Computed values

crystal & system & method & remark & result \\
\hline
isolated slab with 6 metal-atom layers built from bulk ferroelectric Pca21 HfO2 in the (011) orientation & polar axis c, 1×2 cell, with 1 × (O²⁻ added on the positive face and O²⁻ taken off on the negative face) per 74 Å² cell & r2SCAN+rVV10 & not checked against measurements & out-of-plane distance between metal-ion layers 1 and 2, numbered from the positively poled face 1.473 Å; out-of-plane distance between metal-ion layers 2 and 3, numbered from the positively poled face 1.904 Å; out-of-plane distance between metal-ion layers 3 and 4, numbered from the positively poled face 1.723 Å; out-of-plane distance between metal-ion layers 4 and 5, numbered from the positively poled face 1.866 Å; out-of-plane distance between metal-ion layers 5 and 6, numbered from the positively poled face 1.590 Å \\
freestanding ZrO2 membrane with (110) faces and 3 cation layers, derived from the centrosymmetric Pbcn polymorph & indexed on a 5.0 × 5.6 × 5.2 Å cell, bare & r2SCAN+rVV10 & not checked against measurements; the Pbcn crystal isn't quite a minimum; it may have no barrier to the lower form; only metastable & interlayer spacing between cation layers 1 and 2 (numbered from the surface, averaged over both faces) 3.636 Å \\
free-standing Hf0.5Zr0.5O2 slab (parent phase: tetragonal P42/nmc, orientation: (100), cation layers: 8) & indexed on a 3.6 × 3.6 × 5.2 Å cell, Hf and Zr in alternate planes, with 1 × (O replaced by 2 F) on each face per 37 Å² cell & r2SCAN+rVV10 & not checked against measurements; it may have no barrier to the lower form; only metastable & interlayer spacing between cation layers 1 and 2 (numbered from the surface, averaged over both faces) 1.478 Å; interlayer spacing between cation layers 2 and 3 (numbered from the surface, averaged over both faces) 2.016 Å; interlayer spacing between cation layers 3 and 4 (numbered from the surface, averaged over both faces) 1.668 Å; interlayer spacing between cation layers 4 and 5 (numbered from the surface, averaged over both faces) 1.902 Å \\